scandium cobalt telluride Sc₅Co₂Te (space group Fmmm), neutral Sc antisite on the Co site, vs. pure elements, 32 atoms/cell by PET-OMat-S (machine-learned potential) => ΔE_f 2.2 eV